DFT results

Task: estimate the r²SCAN result for Cs₂FKO (#2).
Answer: density ρ 4.02 g/cm^3, formation energy ΔEcp relative to the most competing phases 42 meV/atom and cohesive energy (E_coh) 2.99 eV per atom